* SnO2:P (P42/mnm, 6.25% of the Sn sublattice, [P] = 1.7×10²¹ cm⁻³), periodic array of neutral dopants, at the undoped r2SCAN lattice, no spin-orbit coupling: HSE06 on r2SCAN geometries (remark: not checked against measurements; the Fermi level is uncertain) E_F − E_CBM 1.706 eV
* gas-phase dissociative electron attachment e⁻ + Me2CO → CH3CO⁻ + CH3, parent molecule: acetone: B2GP-PLYP-D3(BJ)//ωB97X-D3(BJ) (remark: not checked against measurements) thermodynamic threshold (T = 0 K) 3.17 eV